Simulation summary

Ag2In2GeSe6 [Cc], on the r2SCAN+rVV10 structure by G₀W₀@r²SCAN => calculated band gap 1.6 eV [measured: optical gap = 1.55 eV (single crystal, 300 K)]
gamma-Ni2SiO4 by vdW-DF-cx => calculated least direct gap 1.18 eV
Heusler Ru2VSi by revPBE => volume 13 Å³/atom
beta-Bi2Mo2O9 by r²SCAN+rVV10 => lattice constant a 11.796 Å, lattice constant b 10.762 Å, lattice constant c 16.722 Å, cell angle β 134.66 degrees